With DFT-PBEsol, we obtain for the (100) surface of tetragonal LaRu₂GeSi (I4mm) (film thickness 8.5 Å) a density of states within about 0.2 eV of the Fermi level of 0.804 states/eV per atom.

Calculations on the (101) surface of tetragonal Hf₅AlPb₂ (I4/mcm) (film thickness 9.8 Å) with HSE03 yield a density of states within about 0.2 eV of the Fermi level of 0.778 states/eV per atom.

With SOGGA, we obtain for the (110) surface of orthorhombic YScGe₂ (Pmc2₁) (film thickness 9.4 Å) a density of states within about 0.2 eV of the Fermi level of 0.487 states/eV per atom.

With r²SCAN+SOC, we obtain for trigonal Pt₃CuAl₆ (P3m1) a density of states within about 0.2 eV of the Fermi level of 0.184 states/eV per atom.

With mBEEF, we obtain for trigonal NiAl₅ (P3̄m1) a density of states within about 0.2 eV of the Fermi level of 0.370 states/eV per atom.

With DFT-HSE06, we obtain for the (100) surface of tetragonal platinum silicide (I4/mcm) (film thickness 8.2 Å) a density of states within about 0.2 eV of the Fermi level of 0.272 states/eV per atom.

With DFT-r2SCAN, we obtain for tetragonal V₂MnRu₃ (P4/mmm) (remark: not the ground state) a density of states within about 0.2 eV of the Fermi level of 0.593 states/eV per atom, a spin polarisation near the Fermi level of 21.65 % and a largest spin moment on one atom of 3.973 μB.

With HSE12s, we obtain for the (100) surface of monoclinic Mg₃Rh₂Zn₄ (C2/m) (film thickness 8.3 Å) a density of states within about 0.2 eV of the Fermi level of 0.280 states/eV per atom.

With DFT-r2SCAN, we obtain for tetragonal RhCu₃ (I4/mmm) a density of states within about 0.2 eV of the Fermi level of 0.598 states/eV per atom and a mean Fermi velocity of 2.305 10⁵ m/s.

With DFT-HSE06, we obtain for a (110)-oriented film of ThAu₂In (thickness of about 12 Å, with substitution of the outermost Au by Ag) a density of states within about 0.2 eV of the Fermi level of 0.393 states/eV per atom.

With r²SCAN+D3(BJ), we obtain for a 2D form of tetragonal Ca₃Cu₂O₄Br₂ (I4/mmm) (N = 2 layers) a density of states within about 0.2 eV of the Fermi level of 0.140 states/eV per atom.

With vdW-DF2, we obtain for the (100) surface of tetragonal Sc₂Ti₂Ge₂N (I4/mmm) (film thickness 10.0 Å) a density of states within about 0.2 eV of the Fermi level of 0.921 states/eV per atom.

Calculations on the (110) surface of cubic W₃Cr (Fm3̄m) (film thickness 6.5 Å) with SCAN+rVV10 (remark: doubtful) yield a density of states within about 0.2 eV of the Fermi level of 0.889 states/eV per atom.

Calculations on the (101̄1) surface of rhombohedral tungsten diboride (R3̄m) (film thickness 12.3 Å) with HISS+SOC yield a density of states within about 0.2 eV of the Fermi level of 0.196 states/eV per atom.

With DFT-r2SCAN, we obtain for the (0001) surface of trigonal AgCu₂ (P3₁12) (film thickness 13.0 Å) a density of states within about 0.2 eV of the Fermi level of 0.312 states/eV per atom.

With DFT-r2SCAN, we obtain for the (111) surface of cubic vanadium (Fd3̄m) (film thickness 9.9 Å) a density of states within about 0.2 eV of the Fermi level of 0.900 states/eV per atom.

Calculations on the (010) surface of orthorhombic FeCo₅Al₆ (Cmmm) (film thickness 6.0 Å) with DFT-HSE06 yield a density of states within about 0.2 eV of the Fermi level of 0.230 states/eV per atom, a spin polarisation near the Fermi level of 53.51 % and a largest spin moment on one atom of 2.455 μB.

Calculations on the (110) surface of BaSr4Ca8 (C2/m) (5.2 Å film) with optB88-vdW yield a density of states within about 0.2 eV of the Fermi level of 1.358 states/eV per atom.

With MGGAC, we obtain for the (112̄0) surface of hexagonal TiAuAl (P6₃/mmc) (film thickness 4.4 Å) a density of states within about 0.2 eV of the Fermi level of 1.071 states/eV per atom.

With r²SCAN+SOC, we obtain for monoclinic Mg₃PdZn (C2/m) a density of states within about 0.2 eV of the Fermi level of 0.275 states/eV per atom.

Calculations on the (110) surface of Se (Cmcm) (8.7 Å film) with DFT-PBEsol (remark: doubtful) yield a density of states within about 0.2 eV of the Fermi level of 0.532 states/eV per atom.

With DFT (LDA), we obtain for the (101̄0) surface of hexagonal nickel germanide (P6/mmm) (film thickness 14.3 Å) a density of states within about 0.2 eV of the Fermi level of 0.647 states/eV per atom.

Calculations on rhombohedral BaAg₂Al (R3̄m) with r²SCAN+D3(BJ) yield a density of states within about 0.2 eV of the Fermi level of 0.512 states/eV per atom and a mean Fermi velocity of 6.104 10⁵ m/s.

Calculations on a (10-11) film of Ni2AuIn4 (about 7 Å thick (on the ordered crystal's own axes), with Bi for the outermost In) with DFT-r2SCAN yield a density of states within about 0.2 eV of the Fermi level of 0.520 states/eV per atom.